Computed values

Sn4Pb4SeSTe6 (P-1)
functional: PET-MAD-S 1.6 (machine-learned potential)
shear modulus (VRH average): 21.21 GPa
E_VRH: 54.30 GPa
isotropic Poisson ratio (VRH): 0.280
polycrystalline P-wave velocity: 3.138 km s⁻¹
isotropic aggregate VS: 1.734 km s⁻¹
Debye temperature derived from elastic moduli: 181.0 K

Sc4RhAg3 (P4/mmm)
functional: r²SCAN
formation energy: -0.5 eV atom⁻¹

MgCdTe2 (P-3m1)
functional: HSE06
remark: doubtful
theoretical Eg^dir: 1.009 eV

RuAl3 (P6_3/mmc), +2% biaxial strain in the (11-20) plane
functional: PBEsol
E_strained − E_unstrained: 9.690 meV per atom
average of the two in-plane principal stresses (tension taken as positive): 4.918 GPa

Rb3K2LiSb2 (R-3m)
functional: r²SCAN+SOC
average volume per atom: 40 Å^3/atom

Mo3Si5C8 (P3m1)
functional: mBEEF
formation energy: 0.2 eV atom⁻¹

ZrMnO4 (P2_1/c), at 1.5 GPa
functional: PBEsol
average volume per atom: 11 Å^3/atom

Cd2RhAl3 (R-3m), at 10 GPa
functional: HSE06
theoretical band gap: 0.0 eV

AgCu2ZrSe4 (I-42m)
functional: r²SCAN
DOS within ~0.2 eV of EF: 0.869 states/eV per atom

Y6WS12 (R-3), -2.4% biaxial strain in the (0001) plane
functional: HSE06
unit-cell parameter a: 11.37 Å
unit cell dimension c: 11.54 Å
mass per unit volume: 4.254 g/cc
mean NN distance: 2.524 Å
minimum first-shell coordination distance d_min of Y: 2.612 Å
first-shell Y bond distance (max.): 3.016 Å

Ba5Sr3Ca2Zn2 (I4mm), I4mm order with 29% unlike pairs
functional: PET-OMat-S (machine-learned potential)
average volume per atom: 48 Å^3/atom

MnTl12 (Im-3)
functional: r²SCAN+rVV10
DOS within ~0.4 eV of EF: 0.500 states/eV per atom
spin polarization P close to the Fermi level: -10.07 %
maximum local spin moment: 4.336 μB

Y2TeS (R-3m)
functional: PBEsol
polycrystalline P-wave velocity: 4.808 km s⁻¹
isotropic aggregate VS: 2.612 km s⁻¹
Debye temperature derived from elastic moduli: 300.5 K

LuSeCl (Pmmn)
functional: rev-vdW-DF2
remark: doubtful
orientationally averaged effective hole mass (harmonic average): 0.591 m₀

cubic Pb2ScNbO6
functional: LDA
electron effective mass: 0.26 m₀

Sc2Co3Al (P6_3/mmc)
functional: PBEsol+DMFT
maximum long-time d-shell magnetic moment in the paramagnetic phase: 0.264 μB
max. d-shell μ_inst: 1.438 μB
mass enhancement m*/m: 1.442

BaScGa2O6 (R-3)
functional: OFR2
theoretical band gap: 0.0 eV

SnGe8Si3 (P3m1)
functional: HSE06
theoretical Eg^dir: 0.214 eV

Li2MgHgF6 (P4/mmm)
functional: r²SCAN+D3(BJ)
remark: doubtful
orientationally averaged effective hole mass (harmonic average): 0.693 m₀

Cu5PO4Te (P4/nmm)
functional: HSEsol+SOC
theoretical Eg^dir: 1.956 eV
orientationally averaged effective hole mass (harmonic average): 0.617 m₀

CsNaCd2P2 (P4mm)
functional: B3PW91
theoretical band gap: 1.3 eV

V3Mn3Sb2 (R32)
functional: SevenNet-l3i5 (machine-learned potential)
second-order elastic constant C44: 25.46 GPa
isotropic Poisson ratio (VRH): 0.403
polycrystalline P-wave velocity: 4.345 km s⁻¹
isotropic aggregate VS: 1.755 km s⁻¹
Debye temperature derived from elastic moduli: 242.5 K

Mn2CuSnS4 (I-42m), on the lattice of Mn2AgSnS4
functional: vdW-DF-C09
DOS within ~0.2 eV of EF: 0.502 states/eV per atom
maximum local spin moment: 3.993 μB

Sc4Ta2O11 (P-1)
functional: SevenNet-l3i5 (machine-learned potential)
bulk modulus B0: 167 GPa